Calculated properties

LAK on r2SCAN geometries run on a-InGaZnO (In:Ga:Zn = 3:2:1), O atom (bonded to 3 In and 1 Ga; 3.61 Å from the defect) at an O vacancy holding one H (charge -1; as H on metal; the missing O was bonded to 2 In and 1 Ga; nearest metals Ga at 1.7 Å, In at 1.8 Å, In at 2.2 Å, Ga at 3.1 Å and Ga at 3.4 Å) (remark: such values missed their lab check; a learned potential made the glass; it may ionize in a larger cell; metals trap two of the electrons, and in HSE06 such forms are almost never as stable as charge +1) finished: quadrupole coupling C_Q of ¹⁷O = -1.90 MHz
r2SCAN run on amorphous Ga-Zn oxide (Ga:Zn = 1:2), O atom (bonded to 1 Ga and 2 Zn; 2.75 Å from the defect) at interstitial H (charge -1; as H on metal; nearest metals Zn at 1.7 Å, Zn at 1.8 Å, Zn at 2.7 Å, Zn at 3.0 Å and Zn at 3.3 Å) (remark: such values missed their lab check; a learned potential made the glass; usually not the lowest form at this charge; includes a lasting rearrangement of the glass) finished: quadrupole coupling C_Q of ¹⁷O = 4.60 MHz, field-gradient asymmetry η = 0.60
optB88-vdW//rev-vdW-DF2 run on atomic Cl adsorbed on the Al/Cu-terminated (001) surface of η2-CuAl (axis setting b < c < a), A = 1.23 nm² (remark: not checked against measurements; the surface itself rearranges; may be far too high, as forms that rebuild the surface were set aside) finished: mean formation energy per adsorbate (10.6 per nm², against Cl2(g)) = -2.15 eV
HSE06 run on 3C-carborundum, B-for-C substitution complexed with a B-for-Si substitution, 3C polytype, charge +1, spin 1/2, about Cs symmetry, nucleus: B with 3 C at 1.64 Å, part of the defect, 2.51 Å from the atom with the most spin (remark: probably depends on the cell's size; in a test radical the isotropic part was over 25% off the all-electron value) finished: isotropic ¹¹B hyperfine coupling a = -2.12 MHz, axial ¹¹B hyperfine coupling b (A∥ = a + 2b) = -0.50 MHz